zinc-blende ZnSe, boron dopant on a selenium site (B_Se), charge -1, 2 unpaired electrons
functional: hybrid DFT (HSE06)
remark: its small supercell probably lowers the symmetry; from a small supercell, whose images affect the defect strongly
on-site force constant of B (softest direction): 5.6 eV/Å²
on-site force constant of B (intermediate direction): 5.6 eV/Å²
on-site force constant of B (stiffest direction): 12.7 eV/Å²